Mn<sub>6</sub>Bi<sub>3</sub>Se<sub>2</sub>S [C2/m, no. 12] / DFT-PBEsol (remark: not the ground state) / atomic volume 19 Å³/atom
copper molybdenum fluoride CuMoF<sub>6</sub> [R-3, no. 148] / DFT-r2SCAN / atomic volume 13 Å³/atom
sodium cobalt oxide NaCoO<sub>2</sub> [P4/nmm, no. 129] / DFT-PBEsol (remark: not the ground state) / atomic volume 13 Å³/atom
TiSiC<sub>2</sub> [P-4m2, no. 115], -2% uniaxial strain along [001] / DFT-PBEsol / atomic volume 12 Å³/atom
Ca-La-Au compound CaLaAu<sub>4</sub> [Imm2, no. 44] / rMS-RPBEl / atomic volume 23 Å³/atom
Rb2PdSe2 [Immm] / DFT-PBEsol / atomic volume 29 Å³/atom
Ca-Pd-Cu compound CaPdCu<sub>4</sub> [F-43m, no. 216] / PET-OMAD-S (machine-learned potential) / atomic volume 14 Å³/atom
Cd<sub>2</sub>SiO<sub>4</sub> [I-42m, no. 121] / MACE-MPA-0+D3(BJ) (machine-learned potential) / atomic volume 16 Å³/atom